{"compound": "Pb4 S2 Se1 Te1", "space_group": "C2/m, no. 12", "method": "PBEsol", "polycrystalline shear modulus in the Voigt-Reuss-Hill approximation [GPa]": 29.65, "Hill-averaged Young's modulus [GPa]": 75.13, "ν_VRH": 0.267, "longitudinal sound speed in the polycrystalline material [km/s]": 3.392, "isotropic aggregate VS [km/s]": 1.913}
{"compound": "O4 Si1 Sn1", "space_group": "Cmmm, no. 65", "method": "LDA", "polycrystalline shear modulus in the Voigt-Reuss-Hill approximation [GPa]": 133.8, "Hill-averaged Young's modulus [GPa]": 342.2}
{"compound": "C6 Nb2 Sr1 Ta1", "space_group": "Cm, no. 8", "method": "PET-MAD-S 1.6 (machine-learned potential)", "polycrystalline shear modulus in the Voigt-Reuss-Hill approximation [GPa]": 42.03, "Hill-averaged Young's modulus [GPa]": 116.5, "largest normal-mode wavenumber at the simulation cell's Brillouin-zone center [1/cm]": 1399, "mixing energy relative to SrNb3C6 and SrTa3C6 in the R3m structure [meV/atom]": -1.278}
{"compound": "S1 Se2 Te1 Zn4", "space_group": "P-42m, no. 111", "method": "Stillinger-Weber (force field)", "polycrystalline shear modulus in the Voigt-Reuss-Hill approximation [GPa]": 33.17, "Hill-averaged Young's modulus [GPa]": 86.84, "largest normal-mode wavenumber at the simulation cell's Brillouin-zone center [1/cm]": 411.6, "mixing energy relative to Zn4Se3S and Zn4Te3S in the P-43m structure [meV/atom]": 16.65, "ν_VRH": 0.309, "longitudinal sound speed in the polycrystalline material [km/s]": 4.849}
{"compound": "Sn2Si3CGe4", "space_group": "Cm", "method": "PET-OMat-S (machine-learned potential)", "polycrystalline shear modulus in the Voigt-Reuss-Hill approximation [GPa]": 37.57, "Hill-averaged Young's modulus [GPa]": 95.07, "largest normal-mode wavenumber at the simulation cell's Brillouin-zone center [1/cm]": 664.4, "mixing energy relative to Si5CGe4 and Sn5CGe4 in the Imm2 structure [meV/atom]": 57.44}
{"compound": "InAlPAs", "space_group": "Pmm2", "method": "r²SCAN", "polycrystalline shear modulus in the Voigt-Reuss-Hill approximation [GPa]": 38.64, "Hill-averaged Young's modulus [GPa]": 98.44, "ν_VRH": 0.274, "longitudinal sound speed in the polycrystalline material [km/s]": 5.401, "isotropic aggregate VS [km/s]": 3.015, "θD from elastic constants [K]": 345.5}
{"compound": "B3 ZnO", "experiment": "ZnO (P63mc): shear modulus 45.5 GPa (298 K, isotropic average from single-crystal elastic constants), Young's modulus 125 GPa (ceramic, approximate, extrapolated to zero porosity, ultrasonic velocity), Poisson's ratio 0.358 (single crystal)", "method": "vdW-DF", "polycrystalline shear modulus in the Voigt-Reuss-Hill approximation [GPa]": 49.36, "Hill-averaged Young's modulus [GPa]": 132.5, "stiffness matrix element C11 [GPa]": 175.2, "stiffness matrix element C12 [GPa]": 122.9, "stiffness matrix element C44 [GPa]": 75.38, "ν_VRH": 0.343}
{"compound": "TiVCo2Si2", "space_group": "P21/m", "method": "PET-OMat-S (machine-learned potential)", "polycrystalline shear modulus in the Voigt-Reuss-Hill approximation [GPa]": 98.70, "Hill-averaged Young's modulus [GPa]": 252.0}
{"compound": "Al1 In1 O3", "space_group": "C2/m, no. 12", "method": "SevenNet-0+D3(BJ) (machine-learned potential)", "polycrystalline shear modulus in the Voigt-Reuss-Hill approximation [GPa]": 60.66, "Hill-averaged Young's modulus [GPa]": 159.8, "ν_VRH": 0.317, "longitudinal sound speed in the polycrystalline material [km/s]": 6.561, "isotropic aggregate VS [km/s]": 3.397, "θD from elastic constants [K]": 494.6}
{"compound": "ilmenite LiNbO3", "experiment": "LiNbO3 (R3c): Young's modulus 170 GPa; LiNbO3 (trigonal, R3c): shear modulus 66.2 GPa (single crystal, 293 K, Hill average of single-crystal constants, adiabatic, resonance)", "method": "PW91", "polycrystalline shear modulus in the Voigt-Reuss-Hill approximation [GPa]": 39.66, "Hill-averaged Young's modulus [GPa]": 102.6, "stiffness matrix element C11 [GPa]": 208.6, "stiffness matrix element C12 [GPa]": 94.20, "stiffness matrix element C13 [GPa]": 18.32, "stiffness matrix element C33 [GPa]": 121.0}
{"compound": "Co1 Cu2", "space_group": "I4/mmm, no. 139", "method": "PET-OMat-S (machine-learned potential)", "polycrystalline shear modulus in the Voigt-Reuss-Hill approximation [GPa]": 54.82, "Hill-averaged Young's modulus [GPa]": 147.6, "stiffness matrix element C11 [GPa]": 275.9, "stiffness matrix element C12 [GPa]": 78.78, "stiffness matrix element C13 [GPa]": 132.9, "stiffness matrix element C33 [GPa]": 201.8}
{"compound": "ReMo3Sb2S4", "space_group": "Pm", "method": "MACE-MPA-0 (machine-learned potential)", "polycrystalline shear modulus in the Voigt-Reuss-Hill approximation [GPa]": 50.65, "Hill-averaged Young's modulus [GPa]": 125.4, "largest normal-mode wavenumber at the simulation cell's Brillouin-zone center [1/cm]": 392.9, "mixing energy relative to Mo2SbS2 and Re2SbS2 in the P21/m structure [meV/atom]": -5.581, "ν_VRH": 0.238, "longitudinal sound speed in the polycrystalline material [km/s]": 4.466}
{"compound": "CsRbAs2O4", "space_group": "Pmc21", "method": "MACE-MPA-0+D3(BJ) (machine-learned potential)", "polycrystalline shear modulus in the Voigt-Reuss-Hill approximation [GPa]": 8.18, "Hill-averaged Young's modulus [GPa]": 21.52, "largest normal-mode wavenumber at the simulation cell's Brillouin-zone center [1/cm]": 796.6, "mixing energy relative to RbAsO2 and CsAsO2 in the Pbcm structure [meV/atom]": 8.094, "ν_VRH": 0.316, "longitudinal sound speed in the polycrystalline material [km/s]": 2.678}
{"compound": "Zn2SiGeN4", "space_group": "Pc", "method": "PET-MAD-S 1.6 (machine-learned potential)", "polycrystalline shear modulus in the Voigt-Reuss-Hill approximation [GPa]": 112.2, "Hill-averaged Young's modulus [GPa]": 281.5, "largest normal-mode wavenumber at the simulation cell's Brillouin-zone center [1/cm]": 860.2, "mixing energy relative to ZnGeN2 and ZnSiN2 in the Pna21 structure [meV/atom]": 4.208}
{"compound": "As3 In4 P1", "space_group": "Amm2, no. 38", "method": "PBEsol", "remark": "doubtful", "polycrystalline shear modulus in the Voigt-Reuss-Hill approximation [GPa]": 23.50, "Hill-averaged Young's modulus [GPa]": 62.12, "ν_VRH": 0.322, "Vickers hardness (empirical model) [GPa]": 3.548, "longitudinal sound speed in the polycrystalline material [km/s]": 4.073, "isotropic aggregate VS [km/s]": 2.088}
{"compound": "SnGeTeSe", "space_group": "P1", "method": "PET-OMat-S (machine-learned potential)", "polycrystalline shear modulus in the Voigt-Reuss-Hill approximation [GPa]": 14.91, "Hill-averaged Young's modulus [GPa]": 38.20, "largest normal-mode wavenumber at the simulation cell's Brillouin-zone center [1/cm]": 164.4, "mixing energy relative to SnGeTe2 and SnGeSe2 in the Pm structure [meV/atom]": 10.78, "ν_VRH": 0.281, "longitudinal sound speed in the polycrystalline material [km/s]": 2.944}
{"compound": "Ge5 Si3 Sn2", "space_group": "C2, no. 5", "method": "GFN1-xTB (tight binding)", "polycrystalline shear modulus in the Voigt-Reuss-Hill approximation [GPa]": 33.14, "Hill-averaged Young's modulus [GPa]": 86.58, "ν_VRH": 0.306, "Vickers hardness (empirical model) [GPa]": 5.004}
{"compound": "Al5 As3 P1 Sb1", "space_group": "R3m, no. 160", "method": "PET-MAD-S 1.6 (machine-learned potential)", "polycrystalline shear modulus in the Voigt-Reuss-Hill approximation [GPa]": 37.60, "Hill-averaged Young's modulus [GPa]": 94.64, "stiffness matrix element C11 [GPa]": 119.9, "stiffness matrix element C12 [GPa]": 40.37, "stiffness matrix element C13 [GPa]": 33.02, "stiffness matrix element C33 [GPa]": 135.8}
{"compound": "Al1 As3 Ga1 In1", "space_group": "P3m1, no. 156", "method": "PET-OMat-S+D3(BJ) (machine-learned potential)", "polycrystalline shear modulus in the Voigt-Reuss-Hill approximation [GPa]": 31.78, "Hill-averaged Young's modulus [GPa]": 81.63, "stiffness matrix element C11 [GPa]": 110.9, "stiffness matrix element C12 [GPa]": 40.87, "stiffness matrix element C13 [GPa]": 35.29, "stiffness matrix element C33 [GPa]": 122.8}
{"compound": "C3 Si5", "space_group": "P-43m, no. 215", "method": "PET-OMat-S (machine-learned potential)", "polycrystalline shear modulus in the Voigt-Reuss-Hill approximation [GPa]": 123.0, "Hill-averaged Young's modulus [GPa]": 293.0, "enthalpy of mixing ΔH_mix with respect to pure Fd-3m silicon and Fd-3m carbon [meV/atom]": 136.5, "ν_VRH": 0.191, "Vickers hardness (empirical model) [GPa]": 18.57, "longitudinal sound speed in the polycrystalline material [km/s]": 10.57}
{"compound": "As4 Ga2 In3 Sb1", "space_group": "Imm2, no. 44", "method": "MACE-MPA-0 (machine-learned potential)", "polycrystalline shear modulus in the Voigt-Reuss-Hill approximation [GPa]": 22.48, "Hill-averaged Young's modulus [GPa]": 58.84, "ν_VRH": 0.309, "Vickers hardness (empirical model) [GPa]": 3.395, "longitudinal sound speed in the polycrystalline material [km/s]": 3.930, "isotropic aggregate VS [km/s]": 2.067}
{"compound": "Mg6 O8 Sn1 Zn1", "space_group": "C2/m, no. 12", "method": "MACE-MPA-0 (machine-learned potential)", "polycrystalline shear modulus in the Voigt-Reuss-Hill approximation [GPa]": 65.56, "Hill-averaged Young's modulus [GPa]": 169.9, "ν_VRH": 0.296}
{"compound": "Al1 As1 Ga2 In1 Sb3", "space_group": "Cm, no. 8", "method": "SevenNet-l3i5 (machine-learned potential)", "polycrystalline shear modulus in the Voigt-Reuss-Hill approximation [GPa]": 18.10, "Hill-averaged Young's modulus [GPa]": 47.41, "largest normal-mode wavenumber at the simulation cell's Brillouin-zone center [1/cm]": 288.1, "mixing energy relative to InGa2AlSb4 and InGa2AlAs4 in the Cm structure [meV/atom]": 15.60, "ν_VRH": 0.310, "Vickers hardness (empirical model) [GPa]": 2.733}
{"compound": "N1 P1 W1", "space_group": "P3m1, no. 156", "method": "PET-OMat-S (machine-learned potential)", "polycrystalline shear modulus in the Voigt-Reuss-Hill approximation [GPa]": 135.8, "Hill-averaged Young's modulus [GPa]": 344.2, "mixing energy relative to WN2 and WP2 in the P-6m2 structure [meV/atom]": -113.0, "ν_VRH": 0.268, "longitudinal sound speed in the polycrystalline material [km/s]": 6.498, "isotropic aggregate VS [km/s]": 3.660}
{"compound": "Ag1 Rb2 Sb1", "space_group": "Cmcm, no. 63", "method": "PET-OMat-S (machine-learned potential)", "polycrystalline shear modulus in the Voigt-Reuss-Hill approximation [GPa]": 7.24, "Hill-averaged Young's modulus [GPa]": 18.47, "ν_VRH": 0.276}
{"compound": "Ga1 In1 O6 Sc2", "space_group": "Cm, no. 8", "method": "MACE-MPA-0 (machine-learned potential)", "polycrystalline shear modulus in the Voigt-Reuss-Hill approximation [GPa]": 46.46, "Hill-averaged Young's modulus [GPa]": 123.5, "largest normal-mode wavenumber at the simulation cell's Brillouin-zone center [1/cm]": 672.6, "ν_VRH": 0.329, "longitudinal sound speed in the polycrystalline material [km/s]": 6.229, "isotropic aggregate VS [km/s]": 3.143}
{"compound": "Hf4C3N", "space_group": "Pm-3m", "method": "LDA", "polycrystalline shear modulus in the Voigt-Reuss-Hill approximation [GPa]": 213.6, "Hill-averaged Young's modulus [GPa]": 510.5, "mixing energy relative to HfN and HfC in the Fm-3m structure [meV/atom]": -47.67, "ν_VRH": 0.195, "longitudinal sound speed in the polycrystalline material [km/s]": 6.473, "isotropic aggregate VS [km/s]": 3.983}
{"compound": "Ge1 Ni1 Pt1 Si1", "space_group": "P4mm, no. 99", "method": "PET-OMat-S (machine-learned potential)", "polycrystalline shear modulus in the Voigt-Reuss-Hill approximation [GPa]": 45.44, "Hill-averaged Young's modulus [GPa]": 123.8, "stiffness matrix element C11 [GPa]": 157.9, "stiffness matrix element C12 [GPa]": 133.1, "stiffness matrix element C13 [GPa]": 125.5, "stiffness matrix element C33 [GPa]": 311.9}
{"compound": "Cu4 Ge1 O8 Si1", "space_group": "I-4m2, no. 119", "method": "SevenNet-0 (machine-learned potential)", "polycrystalline shear modulus in the Voigt-Reuss-Hill approximation [GPa]": 35.69, "Hill-averaged Young's modulus [GPa]": 92.67, "largest normal-mode wavenumber at the simulation cell's Brillouin-zone center [1/cm]": 835.2, "mixing energy relative to Cu2SiO4 and Cu2GeO4 in the I41/amd structure [meV/atom]": 2.638, "ν_VRH": 0.298, "longitudinal sound speed in the polycrystalline material [km/s]": 4.948}
{"compound": "C2 Ge1 Si3", "space_group": "P3m1, no. 156", "method": "MACE-MPA-0 (machine-learned potential)", "polycrystalline shear modulus in the Voigt-Reuss-Hill approximation [GPa]": 43.29, "Hill-averaged Young's modulus [GPa]": 113.1, "stiffness matrix element C11 [GPa]": 124.0, "stiffness matrix element C12 [GPa]": 47.64, "stiffness matrix element C13 [GPa]": 86.92, "stiffness matrix element C33 [GPa]": 285.6}
{"compound": "Al6 As2 P1 Sb3", "space_group": "Pm, no. 6", "method": "PET-OMat-S (machine-learned potential)", "polycrystalline shear modulus in the Voigt-Reuss-Hill approximation [GPa]": 34.32, "Hill-averaged Young's modulus [GPa]": 86.11, "largest normal-mode wavenumber at the simulation cell's Brillouin-zone center [1/cm]": 394.7, "ν_VRH": 0.255, "Vickers hardness (empirical model) [GPa]": 5.182, "longitudinal sound speed in the polycrystalline material [km/s]": 5.275}
{"compound": "B2 C3 Hf2 Nb4", "space_group": "C2, no. 5", "method": "PET-OMat-S (machine-learned potential)", "polycrystalline shear modulus in the Voigt-Reuss-Hill approximation [GPa]": 142.4, "Hill-averaged Young's modulus [GPa]": 346.0, "largest normal-mode wavenumber at the simulation cell's Brillouin-zone center [1/cm]": 669.8, "mixing energy relative to Hf2Nb4C5 and Hf2Nb4B5 in the C2 structure [meV/atom]": -24.62}